{"compound": "monoclinic ordered YTa0.5Nb0.5N2O", "space_group": "Pm, no. 6", "method": "DFT-PBEsol", "formation energy [eV/atom]": -1.99}
{"compound": "tetragonal Y2ScZn", "space_group": "P4mm, no. 99", "method": "r²SCAN-L", "remark": "doubtful: it includes the strain energy of another functional's geometry", "formation energy [eV/atom]": -0.16}
{"compound": "monoclinic Ti3Ni2Pt2Bi4", "space_group": "C2, no. 5", "method": "DFT-HSE06", "formation energy [eV/atom]": -0.51}
{"compound": "Pt5Se2S2", "space_group": "Pc", "method": "MS-PBEl", "remark": "doubtful: it includes the strain energy of another functional's geometry", "formation energy [eV/atom]": -0.24}
{"compound": "orthorhombic Ce2U2B3C5", "space_group": "Pmm2, no. 25", "method": "DFT-HSE06", "remark": "doubtful: it includes the strain energy of another functional's geometry", "formation energy [eV/atom]": -0.47}
{"compound": "hexagonal AlB2N3", "space_group": "P63/mcm, no. 193", "system": "nanosheet, 1 monolayer", "method": "r²SCAN+rVV10", "formation energy [eV/atom]": -1.11}
{"compound": "RbSnCl2I", "space_group": "P-1", "method": "DFT (LDA)", "remark": "doubtful: it includes the strain energy of another functional's geometry", "formation energy [eV/atom]": -1.41}
{"compound": "trigonal InSn2Te3", "space_group": "P-3m1, no. 164", "method": "PET-OMAD-S (machine-learned potential)", "formation energy [eV/atom]": -0.29}
{"compound": "CsRbAg2Br6", "space_group": "I-4m2", "method": "DFT (LDA)", "remark": "doubtful: it includes the strain energy of another functional's geometry", "formation energy [eV/atom]": -1.17}
{"compound": "tetragonal RbMgSb", "space_group": "P4/nmm, no. 129", "method": "r²SCAN+D3(BJ)", "remark": "doubtful: it includes the strain energy of another functional's geometry", "formation energy [eV/atom]": -0.73}
{"compound": "rhombohedral Mn2ZnC", "space_group": "R3m, no. 160", "method": "DFT-HSE06", "remark": "doubtful: it includes the strain energy of another functional's geometry", "formation energy [eV/atom]": 0.32}
{"compound": "rhombohedral La4Zn2In", "space_group": "R-3m, no. 166", "method": "DFT-PBEsol", "formation energy [eV/atom]": -0.23}
{"compound": "monoclinic ordered Sr0.5Ca0.5UO4", "space_group": "P2/m, no. 10", "method": "rMS-RPBEl", "formation energy [eV/atom]": -3.01}
{"compound": "orthorhombic Ba4BiI5", "space_group": "Immm, no. 71", "method": "DFT-r2SCAN", "formation energy [eV/atom]": -2.00}
{"compound": "Al2PAs", "space_group": "R-3m", "method": "r²SCAN+SOC", "remark": "doubtful: it includes the strain energy of another functional's geometry", "formation energy [eV/atom]": -0.32}
{"compound": "Mg2Cd2S2TeSe", "space_group": "Pm", "method": "DFT-r2SCAN", "formation energy [eV/atom]": -1.07}